crystal	case	functional	remark	harmonic-oscillator adsorption free energy at 10 Pa, 200 °C [eV]	harmonic-oscillator adsorption free energy at 10 Pa, 300 °C [eV]	harmonic-oscillator adsorption free energy at 10 Pa, 400 °C [eV]
Al(acac)I2 adsorbed on Al/Cu-terminated η2-CuAl(001) (axes b < c < a)	acac: acetylacetonate	optB88-vdW//rev-vdW-DF2	the same calculation in rev-vdW-DF2 missed its lab check on binding energies; some starts fell apart, so it may be short-lived	-1.02	-0.69	-0.37
CF2CCHCCF adsorbed on Al/Cu-terminated θ-CuAl2(101)	-	optB88-vdW//rev-vdW-DF2	the same calculation in rev-vdW-DF2 missed its lab check on binding energies	-2.40	-2.07	-1.75